Computed values

- bare In0.5Ga0.5As(110), recoil ejection of Ga from the surface, kick 25° from the outward normal at a random open azimuth to the Ga atom, which has 3 Ga-As bonds to the surface and lies 0.84 Å below the highest atom, 1.46 nm² cell at 0 K, one trajectory after a recoil of 7.027 eV: r²SCAN molecular dynamics max. Ga restoring force 2.50 eV/Å, outward normal displacement of Ga at peak force 1.01 angstrom, exit angle relative to the surface normal as the gallium breaks free 46 degrees, E∥ of Ga as it clears the surface 0.79 eV, kinetic energy Ek of the slab as the gallium atom comes free of the surface 0.24 eV, maximum displacement magnitude among slab atoms when the Ga recoil has just cleared the surface 0.73 angstrom
- bare GaN(10-10), recoil ejection of Ga from the surface, kick along the outward normal to the Ga atom, which has 3 Ga-N bonds to the surface and lies 0.26 Å below the highest atom, 0.99 nm² cell at 0 K, one trajectory after a recoil of 10.3 eV: r²SCAN molecular dynamics max. Ga restoring force 4.72 eV/Å, outward normal displacement of Ga at peak force 0.87 angstrom, exit angle relative to the surface normal as the gallium breaks free 20 degrees, E∥ of Ga as it clears the surface 0.13 eV, kinetic energy Ek of the slab as the gallium atom comes free of the surface 0.47 eV, maximum displacement magnitude among slab atoms when the Ga recoil has just cleared the surface 0.49 angstrom